DFT results

Formula  Space group  Theory  Result
Ca2GaTcO6  P21/c  r²SCAN  intraband plasma frequency 0.63 eV; rms band velocity at the Fermi level 0.99 ×10⁵ m/s; ρ_0λ product 128 ×10⁻¹⁶ Ω m²; minimum unscreened plasma frequency 0.45 eV; max. plasma freq. 0.71 eV; product of bulk resistivity and mean free path (ρ_0λ) along the optimal axis 103 ×10⁻¹⁶ Ω m²
CaCo4O8  C2/m  r2SCAN+U  energy above the convex hull 38 meV/atom; theoretical density 4.49 g cm⁻³
Ni20Zn3P6  Fm-3m  r²SCAN  L* (CIELAB colour) 77; CIE a* 1; color parameter b* 5; CIELAB chroma C* 5
Cu6SnSi  Pmm2  r²SCAN  average imaginary part of the interband relative permittivity (800–2500 nm) 23
BaTiS3  Cc  r2SCAN shifted to the HSE06 gap  calculated blueshift of the absorption onset from the bandgap 0.37 eV; threshold energy for direct absorption of 10 per micrometer 1.87 eV; absorption coefficient at 589 nm from direct transitions 20 per μm; ideal PCE at 0.5 μm absorber thickness (direct transitions only) 23.1 %
SrLa2ZrO6  R3  HSE  calculated E_g 5.67 eV
ZnMnSnO4  P4122  r2SCAN+U  max. atomic-sphere spin moment m_s 4.08 μB; avg. spin splitting (VBM − 1 eV to VBM) 0.022 eV; mean spin-splitting energy over the first 1 eV of the unoccupied bands 0.002 eV; total energy of the lowest non-AM ordering minus that of the lowest AM ordering 2.4 meV per magnetic atom
Ba2PtAgZn  P21/m  r²SCAN  absorption cross section per particle volume (C_abs/V) for a small sphere immersed in water, 400 to 700 nm 25 μm²/μm³; absorption cross section per particle volume (C_abs/V) for a small sphere immersed in water, 700 to 1350 nm 7.5 μm²/μm³
CuCo3S8  R-3  r²SCAN  net magnetic moment μ 0.17 Bohr magnetons per atom
ordered AgBSe0.5S1.5  C2  r²SCAN  centroid of the occupied S 3p PDOS (E_VBM = 0) -3.98 eV
NaTl2PuCl6  P21/c  r2SCAN+U  atomic volume 29.8 Å³ per atom
Ti2Ni2Ir2ZnAl  P-4m2  r²SCAN  unscreened plasma energy of the conduction electrons 3.88 eV; minimum unscreened plasma energy over polarizations 1.74 eV; lowest plasmon energy 16.61 eV; opaque-surface solar absorptance α_sol 44 %; T_vis of a 10 nm film 19 %; spectral width of the hyperbolic regime 0.03 eV